First-principles data

HSE06 gives AgMg3Al4(HPO4)4(PO4)4·8H2O (space group P1) a calculated VBM–CBM gap of 2.61 eV.
HSE06 gives Gd7TmGa8O24 (space group Cm) (remark: 4f levels left out) a calculated VBM–CBM gap of 5.72 eV.
evGW0 predicts that Mg4Zn11BeS16 (space group I-42m) has a calculated VBM–CBM gap of 4.41 eV.
HSE06 gives LiMg2InTe4 (space group I-42m) a calculated VBM–CBM gap of 2.65 eV.
r2SCAN+rVV10 predicts that Sc2N (space group P-3m1) (no spin) has a calculated VBM–CBM gap of 0.00 eV.
r²SCAN gives Sc8As3Se5 (space group I4/mmm) a calculated VBM–CBM gap of 0.00 eV.
r²SCAN predicts that In24CrSi23O72 (space group C2) has a calculated VBM–CBM gap of 0.89 eV.
r²SCAN gives Mg3In2S6 (space group C2) a calculated VBM–CBM gap of 1.54 eV.
HSE06 predicts that Si3As4 (space group P-43m) has a calculated VBM–CBM gap of 0.94 eV.
When KCl (Fm-3m) is measured, the band gap is 8.5 eV (rock-salt, approximate). evGW0 gives sylvite (KCl) a calculated VBM–CBM gap of 8.90 eV.
HSE06 predicts that Sr3ZnTa2O9 (space group P-3m1) has a calculated VBM–CBM gap of 5.03 eV.
HSE06 gives AlSe (space group R-3m) a calculated VBM–CBM gap of 1.78 eV.
HSE06 predicts that Pb7ZrSn8Te16 (space group C2/m) has a calculated VBM–CBM gap of 0.00 eV.
HSE06 predicts that Ba12Al14O33 (space group I-4) has a calculated VBM–CBM gap of 3.27 eV.
HSE06 gives Cs4MgCl6 (space group R-3c) a calculated VBM–CBM gap of 6.06 eV.
GGA-PBEsol gives TiV (space group P21/m) a calculated VBM–CBM gap of 0.00 eV.